Simulation summary

Crystal	Symmetry	Method	Remark	Result
MgBeGe2P4	I-4	DFT (r2SCAN)	-	calculated density 3.188 g/cm³; mean nearest-neighbor separation 2.281 angstrom; a-axis length 5.424 angstrom; c 10.71 angstrom; Ge-site bond length averaged over the 4 nearest neighbours 2.339 angstrom
PbCd2SnSe4	Fmmm	DFT (r2SCAN)	-	calculated density 7.005 g/cm³; mean nearest-neighbor separation 2.883 angstrom; a-axis length 8.358 angstrom; cell length b 11.79 angstrom; c 16.67 angstrom
rhombohedral scandium bismuth oxide (ScBiO₂)	R-3m	DFT (r2SCAN)	-	calculated density 7.396 g/cm³; mean nearest-neighbor separation 2.216 angstrom; a-axis length 3.299 angstrom; c 20.43 angstrom; Sc-site bond length averaged over the 6 nearest neighbours 2.158 angstrom
hexagonal indium gallium selenide (InGaSe₃)	P6₃/mmc	DFT (r2SCAN)	-	calculated density 5.616 g/cm³; mean nearest-neighbor separation 2.597 angstrom; a-axis length 4.188 angstrom; c 16.41 angstrom; average distance from the Se site to its first coordination shell 2.678 angstrom
orthorhombic intermetallic Nb₂Ru₅Ni	Pmmm	DFT (r2SCAN)	-	calculated density 11.01 g/cm³; mean nearest-neighbor separation 2.691 angstrom; a-axis length 3.834 angstrom; cell length b 3.848 angstrom; c 7.666 angstrom; Ni-site bond length averaged over the 12 nearest neighbours 2.699 angstrom
triclinic C₂₃H₁₁F₅Se₂S₂	P-1	rVV10	-	calculated density 2.003 g/cm³; mean nearest-neighbor separation 1.291 angstrom; cell length b 10.31 angstrom; Se-site bond length averaged over the 2 nearest neighbours 2.008 angstrom
tetragonal intermetallic LaMnTiPb₂	I-4m2	DFT-PBEsol	not the ground state; doubtful	calculated density 9.090 g/cm³; mean nearest-neighbor separation 2.884 angstrom; a-axis length 4.325 angstrom; c 12.82 angstrom; Pb-site bond length averaged over the 5 nearest neighbours 2.803 angstrom
rhombohedral GeMoF₆	R-3	DFT-PBEsol	-	calculated density 3.689 g/cm³; mean nearest-neighbor separation 1.990 angstrom; a-axis length 5.510 angstrom; c 14.51 angstrom; Mo-site bond length averaged over the 6 nearest neighbours 1.958 angstrom